orthorhombic HfO2 (space group Pbca, antipolar) (coherent with the (101) plane of the polar phase at +1% biaxial strain, in its own most stable orientation) was studied in HSE06 on r²SCAN+rVV10 geometries (remark: not checked against measurements), where its energy above the polar Pca2_1 film equals -10.0 meV per formula unit.